tetragonal CsRbFCl (P4mm) by SevenNet-l3i5 (machine-learned potential) -> elastic constant C44 1.01 GPa, Poisson's ratio (Hill average) 0.358, longitudinal speed of sound in a polycrystal 2.337 km/s, transverse speed of sound in a polycrystal 1.098 km/s, elastic Debye temperature 111.8 K
rhombohedral zirconium orthogermanate (R-3m) by rigid-ion Morse (force field) -> elastic constant C44 13.05 GPa, Poisson's ratio (Hill average) 0.424, longitudinal speed of sound in a polycrystal 7.203 km/s, transverse speed of sound in a polycrystal 2.616 km/s, elastic Debye temperature 296.3 K
tetragonal Rb2CuBiF6 (P4/mmm) by PET-MAD-S 1.6 (machine-learned potential) -> elastic constant C44 11.66 GPa
Ir2P (Fm-3m) by DFT (PBEsol) -> elastic constant C44 54.39 GPa, Drude plasma energy (mean over directions) 7.782 eV, resistivity times mean free path, ρλ (mean over directions) 9.171 10⁻¹⁶ Ω m², Poisson's ratio (Hill average) 0.347, longitudinal speed of sound in a polycrystal 5.249 km/s, transverse speed of sound in a polycrystal 2.538 km/s
Mo (Im-3m) by RPBE -> elastic constant C44 102.9 GPa; vs expt.: C44 110 GPa (single crystal, 293 K, ultrasonic)
orthorhombic Sr2ZrSnO6 (Pmm2) by rigid-ion Morse (force field) (remark: doubtful) -> elastic constant C44 79.06 GPa, Poisson's ratio (Hill average) 0.257, longitudinal speed of sound in a polycrystal 7.217 km/s, transverse speed of sound in a polycrystal 4.125 km/s, elastic Debye temperature 566.8 K
CdZnSc4O8 (F-43m) by DFT (PBEsol) -> elastic constant C44 79.44 GPa, Poisson's ratio (Hill average) 0.320, longitudinal speed of sound in a polycrystal 7.215 km/s, transverse speed of sound in a polycrystal 3.716 km/s, elastic Debye temperature 535.5 K
Ga3NPAs (P3m1) by PET-MAD-S 1.6 (machine-learned potential) -> elastic constant C44 46.42 GPa, Poisson's ratio (Hill average) 0.274, Vickers hardness (empirical estimate) 7.437 GPa, longitudinal speed of sound in a polycrystal 5.582 km/s, transverse speed of sound in a polycrystal 3.115 km/s, elastic Debye temperature 394.4 K
trigonal VSiC2 (P3m1) by PET-MAD-S 1.6 (machine-learned potential) -> elastic constant C44 92.31 GPa, Poisson's ratio (Hill average) 0.271, longitudinal speed of sound in a polycrystal 9.676 km/s, transverse speed of sound in a polycrystal 5.423 km/s, elastic Debye temperature 810.9 K
trigonal Al3P2As (P3m1) by SevenNet-l3i5 (machine-learned potential) -> elastic constant C44 32.71 GPa, Poisson's ratio (Hill average) 0.297, Vickers hardness (empirical estimate) 5.722 GPa, longitudinal speed of sound in a polycrystal 6.853 km/s, transverse speed of sound in a polycrystal 3.684 km/s, elastic Debye temperature 439.8 K
tetragonal lead zirconate titanate 50/50 (P4/mmm) by SevenNet-l3i5 (machine-learned potential) -> elastic constant C44 69.07 GPa, Poisson's ratio (Hill average) 0.293, longitudinal speed of sound in a polycrystal 5.824 km/s, transverse speed of sound in a polycrystal 3.151 km/s, elastic Debye temperature 437.6 K
tetragonal MnFeCo (I4mm) by MEAM (force field) -> elastic constant C44 75.75 GPa, Poisson's ratio (Hill average) 0.355, longitudinal speed of sound in a polycrystal 5.577 km/s, transverse speed of sound in a polycrystal 2.647 km/s, elastic Debye temperature 391.1 K
tetragonal PtFeCo (I4mm) by MACE-MPA-0 (machine-learned potential) (remark: doubtful: it relaxed to a cell whose proportions differ from the given one's by over 8%) -> elastic constant C44 105.9 GPa, Poisson's ratio (Hill average) 0.315, longitudinal speed of sound in a polycrystal 4.849 km/s, transverse speed of sound in a polycrystal 2.520 km/s, elastic Debye temperature 355.9 K
tetragonal Al2NP (P-4m2), on the lattice of Ga2NP by DFT (PBEsol) -> elastic constant C44 83.70 GPa, Poisson's ratio (Hill average) 0.260, longitudinal speed of sound in a polycrystal 8.336 km/s, transverse speed of sound in a polycrystal 4.748 km/s, elastic Debye temperature 631.9 K
trigonal In2CS (P3m1) by PET-OMAD-S (machine-learned potential) -> elastic constant C44 20.95 GPa, Poisson's ratio (Hill average) 0.298, longitudinal speed of sound in a polycrystal 4.518 km/s, transverse speed of sound in a polycrystal 2.422 km/s, elastic Debye temperature 293.6 K
HgMgSe2 (P3m1) by PET-OMat-S (machine-learned potential) -> elastic constant C44 13.41 GPa, Poisson's ratio (Hill average) 0.345, longitudinal speed of sound in a polycrystal 3.390 km/s, transverse speed of sound in a polycrystal 1.650 km/s, elastic Debye temperature 179.9 K
rhombohedral In3Al2NP4 (R3m) by GFN1-xTB (tight binding) -> elastic constant C44 21.71 GPa
rhombohedral ScGaO3 (R32) by MACE-MPA-0 (machine-learned potential) -> elastic constant C44 68.35 GPa, Poisson's ratio (Hill average) 0.311, longitudinal speed of sound in a polycrystal 7.536 km/s, transverse speed of sound in a polycrystal 3.943 km/s, elastic Debye temperature 590.6 K
wurtzite Si0.5Ge0.5 (P63mc) by Tersoff (force field) -> elastic constant C44 51.33 GPa, Poisson's ratio (Hill average) 0.230, Vickers hardness (empirical estimate) 8.599 GPa, longitudinal speed of sound in a polycrystal 6.425 km/s, transverse speed of sound in a polycrystal 3.806 km/s, elastic Debye temperature 453.0 K
rhombohedral TaGe2Sb (R3m) by PET-OMat-S (machine-learned potential) (remark: doubtful: it relaxed to a cell whose proportions differ from the given one's by over 8%) -> elastic constant C44 31.54 GPa, Poisson's ratio (Hill average) 0.343, longitudinal speed of sound in a polycrystal 3.245 km/s, transverse speed of sound in a polycrystal 1.588 km/s, elastic Debye temperature 191.8 K
tetragonal CoPdNi2 (I4/mmm) by SevenNet-0 (machine-learned potential) -> elastic constant C44 94.26 GPa, Poisson's ratio (Hill average) 0.374
wurtzite AlAs (P63mc) by SevenNet-l3i5+D3(BJ) (machine-learned potential) -> elastic constant C44 24.67 GPa, Poisson's ratio (Hill average) 0.321, Vickers hardness (empirical estimate) 4.486 GPa, longitudinal speed of sound in a polycrystal 5.511 km/s, transverse speed of sound in a polycrystal 2.827 km/s, elastic Debye temperature 332.7 K; vs expt.: AlAs (F-43m): Poisson's ratio 0.27, longitudinal speed of sound 5.7 km/s (approximate, derived from GaAs/AlAs superlattice line frequencies with elastic model, along growth axis, Raman folded acoustic phonons); AlAs (cubic, F-43m): Debye temperature 417 K (300 K); AlAs (sphalerite, F-43m): microindentation hardness 500 kgf/mm² (50 g load)
hexagonal ordered Mg0.75Zn0.25Se (P-6m2) by MACE-MPA-0 (machine-learned potential) -> elastic constant C44 28.87 GPa
rhombohedral ScBi2GaO6 (R3) by SevenNet-l3i5 (machine-learned potential) -> elastic constant C44 44.27 GPa, Poisson's ratio (Hill average) 0.296, longitudinal speed of sound in a polycrystal 4.579 km/s, transverse speed of sound in a polycrystal 2.462 km/s, elastic Debye temperature 346.4 K
rhombohedral bismuth chromite (R32) by PET-OMat-S (machine-learned potential) -> elastic constant C44 58.74 GPa
Li2FeCuO4 (I-4m2) by PET-OMat-S (machine-learned potential) -> elastic constant C44 82.10 GPa, Poisson's ratio (Hill average) 0.243, longitudinal speed of sound in a polycrystal 7.229 km/s, transverse speed of sound in a polycrystal 4.214 km/s, elastic Debye temperature 670.4 K
MgZnSn2O6 (R3) by rigid-ion Morse (force field) -> elastic constant C44 47.26 GPa, Poisson's ratio (Hill average) 0.311, longitudinal speed of sound in a polycrystal 6.160 km/s, transverse speed of sound in a polycrystal 3.223 km/s, elastic Debye temperature 477.8 K
bcc elemental tantalum by TPSS -> elastic constant C44 90.70 GPa, Poisson's ratio (Hill average) 0.335, longitudinal speed of sound in a polycrystal 4.320 km/s, transverse speed of sound in a polycrystal 2.151 km/s, elastic Debye temperature 274.3 K; vs expt.: C44 82.6 GPa (cubic, single crystal, 298 K), Poisson's ratio 0.35 (bcc, soft annealed), longitudinal speed of sound 4162 m/s (isotropic, derived from tabulated elastic moduli), transverse speed of sound 2036 m/s (293 K), Debye temperature 230 K (bcc, calorimetric)
rhombohedral SnSi5C6 (R3) by PET-OMat-S (machine-learned potential) -> elastic constant C44 134.2 GPa, Poisson's ratio (Hill average) 0.173, Vickers hardness (empirical estimate) 24.00 GPa, longitudinal speed of sound in a polycrystal 9.982 km/s, transverse speed of sound in a polycrystal 6.276 km/s, elastic Debye temperature 915.1 K
trigonal ordered InSe0.75S0.25 (P3m1) by MACE-MPA-0+D3(BJ) (machine-learned potential) -> elastic constant C44 10.23 GPa, Poisson's ratio (Hill average) 0.266
tetragonal Sr4P2O (I4/mmm), on the lattice of Sr4As2O by SevenNet-0 (machine-learned potential) -> elastic constant C44 11.83 GPa, Poisson's ratio (Hill average) 0.301, longitudinal speed of sound in a polycrystal 4.166 km/s, transverse speed of sound in a polycrystal 2.222 km/s, elastic Debye temperature 243.3 K
rhombohedral ordered In1.5Al0.5O3 (R3) by MACE-MPA-0+D3(BJ) (machine-learned potential) -> elastic constant C44 76.51 GPa